Calculated properties

compound; symmetry; method; average DOS within approximately ±0.4 eV of the Fermi level [states/eV per atom]
Ta-Mo compound Ta₃Mo₂; R-3m; hybrid DFT (HSE06); 0.634